According to PBEsol, a slab cut parallel to the (100) plane of nickel disulfide (around 9 angstroms thick, outermost sulfur swapped out for selenium) has a density of states N(E) averaged over approximately E<sub>F</sub> ± 0.2 eV of 0.672 states/eV per atom.
According to MS-PBEl, the (110) surface of MoCr (space group No. 221) (film 6.3 angstroms in thickness) has a density of states N(E) averaged over approximately E<sub>F</sub> ± 0.2 eV of 1.138 states/eV per atom.
At the LDA level, the (010) surface of LiVTiSe<sub>4</sub> (space group No. 8) (film 5.2 angstroms in thickness) shows a density of states N(E) averaged over approximately E<sub>F</sub> ± 0.2 eV of 0.378 states/eV per atom, a spin polarisation near the Fermi level of 30.74 % and a maximum local spin moment of 1.244 μ_B.
According to vdW-DF3-opt2, Sc2HfIr3 (space group P4/mmm) has a density of states N(E) averaged over approximately E<sub>F</sub> ± 0.2 eV of 0.390 states/eV per atom.